Calculated properties

With r²SCAN shifted to the HSE06 gap, we obtain for Ag2RhV2S6 (space group #2) a refractive index at 589 nm for light polarized nearly perpendicular to the ab plane of 3.14, a refractive index at 589 nm in a direction 14° from the b axis of 3.62 and a n (λ = 589 nm, E at 40° to a) of 4.01.